Calculated properties

Q: What does PBEsol ΔSCF on HSE06 geometries give for an O atom (bonded to 1 Ga at 1.82 Å and 2 Zn at 2.00 to 2.05 Å; 2.6 Å from the defect's centre; 6.8 Å into the amorphous InGaZnO4 from the interface) at W on Ga's site with added H (charge +3; spin moment 1 μB; 6.8 Å into the amorphous InGaZnO4 from the interface) in a stack of non-crystalline SiO2 layer over a non-crystalline InGaZnO4 underlayer (remark: atoms' shifts narrowly missed their lab check; one small model of the interface; the mean of any spin-split line; includes a wider rearrangement of the stack; an unsure alignment)?
A: The O 1s chemical shift from the average binding energy in the bulk-like region of the amorphous InGaZnO4 in the absence of the defect is 0.81 eV.

Task: estimate the r²SCAN ΔSCF result for an O atom (neighbours Zn at 2.04 Å (which has 4 O), In at 2.19 Å (5 O), In at 2.22 Å (5 O), Zn at 2.27 Å (4 O); 3.88 Å from the defect) at interstitial H (charge -1; as H on metal; nearest metals In at 1.9 Å, In at 2.0 Å, In at 3.0 Å, Zn at 3.5 Å and Zn at 3.6 Å) in In-Ga-Zn oxide (amorphous, 2:1:3 metal atomic ratio) (remark: not checked against measurements; a learned potential made the glass; usually not the lowest form at this charge; includes a lasting rearrangement of the glass; without the cell's charged background, about 0.2 eV higher per unit of positive charge).
Answer: ΔE_B(O 1s) with respect to the pristine-film O average 0.17 eV

Q: What does HSE06 ΔSCF give for an O atom (bonded to 3 Zr at 2.02 to 2.12 Å; 2.8 Å from the defect's centre; 5.6 Å into the amorphous Hf0.5Zr0.5O2 from the interface) at interstitial H (charge -1; 3.0 Å into the amorphous Hf0.5Zr0.5O2 from the interface) in a stack of non-crystalline Hf0.5Zr0.5O2 layer over a non-crystalline SiO2 underlayer (remark: atoms' shifts narrowly missed their lab check; one small model of the interface)?
A: The O 1s chemical shift from the average binding energy in the bulk-like region of the amorphous Hf0.5Zr0.5O2 in the absence of the defect is -0.59 eV.

Task: estimate the HSE06 ΔSCF on r²SCAN geometries result for an O atom (neighbours Ga at 1.92 Å (which has 3 O), Zn at 1.93 Å (4 O), In at 2.17 Å (6 O), In at 2.50 Å (4 O); 2.44 Å from the defect) at an O vacancy holding one H (charge -1; as H on metal; the missing O was bonded to 2 In and 2 Ga; nearest metals In at 1.6 Å, In at 2.1 Å, Ga at 2.2 Å, Ga at 2.3 Å and Zn at 3.4 Å) in In-Ga-Zn oxide (amorphous, 2:3:1 metal atomic ratio) (remark: not checked against measurements; a learned potential made the glass; metals trap two of the electrons, and in HSE06 such forms are almost never as stable as charge +1; without the cell's charged background, about 0.2 eV higher per unit of positive charge).
Answer: ΔE_B(O 1s) with respect to the pristine-film O average -0.13 eV

Q: What does HSE06 ΔSCF on HSE06+D3(BJ) geometries give for an O atom (bonded to 2 Hf at 1.95 to 1.99 Å with an angle of 108°; 4.0 Å from the defect's centre; 0.8 Å into the amorphous HfO2 from the interface) at a Se vacancy with added 2 H (charge -1; spin moment 1 μB; 2.0 Å into the monolayer WSe2 from the interface) in a stack of amorphous HfO2/monolayer WSe2 stack (remark: atoms' shifts narrowly missed their lab check; one small model of the interface; the mean of any spin-split line)?
A: The ΔBE (O 1s, same atom, with defect minus without) is 0.10 eV.

Task: estimate the r²SCAN ΔSCF result for an O atom (neighbours Ga at 1.83 Å (which has 4 O), Ga at 1.85 Å (4 O), Zn at 1.97 Å (4 O); 3.06 Å from the defect) at an O vacancy (charge +2; the missing O was bonded to 3 Ga; nearest metals Ga at 2.7 Å, Ga at 2.7 Å, Ga at 3.3 Å, Zn at 3.3 Å and Ga at 3.3 Å) in amorphous oxide of Ga and Zn in the atomic ratio 2:1 (remark: not checked against measurements; a learned potential made the glass; without the cell's charged background, about 0.2 eV higher per unit of positive charge).
Answer: ΔE_B(O 1s) with respect to the pristine-film O average 0.45 eV

Q: What does r²SCAN ΔSCF on HSE06 geometries give for an O atom (bonded to 1 H at 0.99 Å and 3 Hf at 2.14 to 2.40 Å; bonded to the added H; 2.6 Å into the amorphous HfO2 from the interface) at interstitial H (charge +1; 1.8 Å into the amorphous HfO2 from the interface) in a stack of non-crystalline HfO2 layer over a non-crystalline InGaZn4O7 underlayer (remark: atoms' shifts narrowly missed their lab check; one small model of the interface)?
A: The ΔBE (O 1s, same atom, with defect minus without) is 2.11 eV.

Task: estimate the HSE06 ΔSCF on r²SCAN+rVV10 geometries result for an O atom (bonded to C; O-C 1.16 Å) of intact adsorbed dicobalt hexacarbonyl tert-butylacetylene on bare (0001) face of beta-Si3N4 (coverage 0.67 per nm²) (remark: not checked against measurements; the surface is metastable, as it has a lower form; partly dissociated, with a bond stretched by over 18%; at best metastable, as a reacted form is lower; a bond of the surface opens).
Answer: core-level O 1s binding-energy shift (relative to O bonded to C in gaseous CCTBA) -1.72 eV

Q: What does HSE06 ΔSCF on r²SCAN geometries give for a complex of La incorporated on the Zr sublattice and Al incorporated on the Zr sublattice in ordered Hf0.5Zr0.5O2 (Pc, no. 7) (polar orthorhombic phase, Hf and Zr in alternate (001) planes, charge -2, atom: O with 2 Hf at 2.02 to 2.18 Å and 1 Zr at 2.05 Å, 2.9 Å from the defect) (remark: such values missed their lab check)?
A: The O 1s core-level shift relative to the same site in the perfect crystal is -1.12 eV and the O 1s binding energy minus its site-averaged value in the defect-free lattice is -0.89 eV.

Q: What does HSE06 ΔSCF give for an O atom (bonded to 3 Hf at 2.01 to 2.17 Å; 3.9 Å from the defect's centre; 3.0 Å into the amorphous HfO2 from the interface) at an O vacancy with added 2 F (charge 0; 0.3 Å into the amorphous HfO2 from the interface) in a stack of non-crystalline HfO2 layer over a non-crystalline InGa3Zn2O8 underlayer (remark: atoms' shifts narrowly missed their lab check; one small model of the interface)?
A: The O 1s chemical shift from the average binding energy in the bulk-like region of the amorphous HfO2 in the absence of the defect is -0.14 eV.

Q: What does r²SCAN ΔSCF give for an O atom (neighbours Ga at 1.82 Å (which has 4 O), Ga at 1.86 Å (4 O), In at 2.23 Å (6 O)) in amorphous In-Ga oxide (In:Ga = 1:5) (defect-free, quenched sample 3) (remark: not checked against measurements; a learned potential made the glass)?
A: The ΔE_B(O 1s) with respect to the pristine-film O average is 0.11 eV.

Q: What does HSE06 ΔSCF on r²SCAN geometries give for an O atom (neighbours In at 2.08 Å (which has 6 O), In at 2.09 Å (5 O), In at 2.17 Å (5 O); 2.35 Å from the defect) at interstitial H (charge -1; as H on metal; nearest metals Zn at 1.7 Å, In at 1.9 Å, In at 2.3 Å, In at 3.1 Å and In at 3.4 Å) in amorphous oxide of In and Zn in the atomic ratio 5:1 (remark: not checked against measurements; a learned potential made the glass; usually not the lowest form at this charge; without the cell's charged background, about 0.2 eV higher per unit of positive charge)?
A: The ΔE_B(O 1s) with respect to the pristine-film O average is -0.45 eV.

Task: estimate the r²SCAN ΔSCF on HSE06 geometries result for an O atom (bonded to 1 H at 0.99 Å and 2 Al at 1.79 to 1.83 Å; bonded to the added H; 3.7 Å into the amorphous Al2O3 from the interface) at interstitial H (charge +1; 4.5 Å into the amorphous Al2O3 from the interface) in a stack of amorphous Al2O3 on β-Ga2O3(-201) (remark: atoms' shifts narrowly missed their lab check; one small model of the interface; the glass has partly ordered; includes a wider rearrangement of the stack; includes this model's interface dipole).
Answer: O 1s binding-energy shift (ΔE_B) with respect to the average line in the β-Ga2O3 without the defect 1.94 eV

Q: What does r²SCAN ΔSCF on r²SCAN+rVV10 geometries give for an O atom (in C12H10Co2O6; bonded to C; 4.1 Å above the adsorbate-free surface's top heavy atom) of reacted dicobalt hexacarbonyl tert-butylacetylene (rearranged) on bare (10-10) face of AlN (coverage 0.59 per nm²) (remark: not checked against measurements; other products may be lower; less sure, as electrons probably drifted into a level that the hole pulls down)?
A: The core-level O 1s binding-energy shift (relative to O bonded to C in gaseous CCTBA) is -0.62 eV and the final-state (screening) part of the O 1s shift (relative to O bonded to C in gaseous CCTBA) is -1.00 eV.

Task: estimate the LAK ΔSCF on r²SCAN geometries result for an O atom (of a hydroxyl; neighbours Ga at 1.91 Å (which has 4 O), Ga at 2.05 Å (6 O), Ga at 2.30 Å (6 O); H at 0.976 Å; 0.98 Å from the defect) at interstitial H (charge +1; as a hydroxyl; nearest metals Ga at 2.3 Å, Ga at 2.4 Å, Ga at 2.7 Å, Ga at 2.7 Å and Ga at 3.0 Å) in amorphous-phase Ga2O3 (remark: a learned potential made the glass; without the cell's charged background, about 0.2 eV higher per unit of positive charge).
Answer: ΔE_B(O 1s) with respect to the pristine-film O average 1.86 eV

Q: What does PBEsol ΔSCF on r²SCAN+rVV10 geometries give for an O atom (in C3NiO3; bonded to C; one of 3 alike) of the adsorbed product of the step Ni(CO)4 → Ni(CO)3* + CO on HfO2(-111) (monoclinic, hydroxylated, 2.3 terminal OH nm⁻² + 2.3 bridging OH nm⁻²) (coverage 0.76 per nm²) (remark: not checked against measurements; the product may have lower forms; less sure, as electrons probably drifted into a level that the hole pulls down)?
A: The chemical shift ΔE_b of the oxygen 1s binding energy relative to oxygen bonded to carbon in Ni(CO)4 vapour is -1.64 eV.